Simulation summary

| compound | space group | system | method | result |
|---|---|---|---|---|
| RaCu2ThS4 | Cm | - | r2SCAN | volume per atom 25.6 Å3/atom |
| Zn$_{2}$CdO$_{3}$ | Cc | lithium-for-zinc substitution ($\mathrm{Li_{Zn}}$) | r2SCAN, against HSE06's band edges | donor transition level below the conduction band minimum 1.59 eV; deepest defect level measured from the nearest band edge 0.26 eV; E$_{A}$ − E$_{V}$ of the dopant 0.26 eV |